Within TASK on r²SCAN geometries, InAs:N (F-43m, N_N = 2.8×10²⁰ cm⁻³, 1.56% of As sites) (periodic array of neutral dopants, at the undoped r2SCAN+rVV10 lattice, no spin-orbit coupling) (remark: not checked against measurements) is found to have a calculated band gap of the undoped host of 0.674 eV and a calculated gap between the doped cell's filled and empty bands (at the sampled k-points) of 0.468 eV.

Within r²SCAN, InSb:Hg (F-43m, N_Hg = 4.5×10²⁰ cm⁻³, 3.12% of In sites) (periodic array of neutral dopants, at the undoped r2SCAN+rVV10 lattice, no spin-orbit coupling) (remark: not checked against measurements) is found to have a calculated band gap of the undoped host of 0.106 eV.

InP:B (F-43m, N_B = 3.1×10²⁰ cm⁻³, 1.56% of In sites) (periodic array of neutral dopants, at the undoped r2SCAN+rVV10 lattice, no spin-orbit coupling) was studied in LAK on r²SCAN geometries (remark: not checked against measurements), where its calculated band gap of the undoped host equals 1.599 eV and its calculated gap between the doped cell's filled and empty bands (at the sampled k-points) equals 1.477 eV.

2H-stacked WS2 (P63/mmc) in which zirconium substitutes for 4.17% of the tungsten atoms (impurity density 7.7×10²⁰ cm⁻³) (bulk layered crystal, periodic array of neutral dopants, at the undoped r2SCAN+rVV10 lattice, no spin-orbit coupling) was studied in LAK on r²SCAN+rVV10 geometries (remark: not checked against measurements), where its calculated band gap of the undoped host equals 1.193 eV.